Computed values

formula, space group, system, theory, volume [Å³/atom]
Zn3NiO4, No. 8, -, r2SCAN+U, 11.7
Sc2CrMoN5, P-1, -, r²SCAN, 11.3
Mn2PdGa, No. 139, -, r²SCAN, 14.9
Ti4Cr2AlSn, No. 47, -, r²SCAN, 16.6
Au2OsO6, P-1, no spin, r²SCAN, 16.8
Cu7O4(AsO4)F4, No. 43, -, r²SCAN, 10.7
Mg2Rh5ZnB2, No. 127, -, r²SCAN, 12.7
Cs2FeAuCl6, I4/mmm, -, r2SCAN+U+rVV10, 27.1